Simulation summary

r2SCAN meta-GGA predicts that a Ga atom (bonded to 4 O; 3.74 Å from the defect) at an O vacancy with one H 3.0 Å away (charge -1; as H on metal; the missing O was bonded to 2 Ga and 2 Zn; the metals nearest to the vacant site are Ga at 1.1 Å, Ga at 1.7 Å, Zn at 2.5 Å, Ga at 3.2 Å and Zn at 3.4 Å) in amorphous Ga-Zn-O with Ga:Zn = 2:1 (remark: such values missed their lab check; a learned potential made the glass; metals trap two of the electrons; includes a lasting rearrangement of the glass) has a C_Q(⁷¹Ga) of -18.6 MHz and a ηQ of 0.65.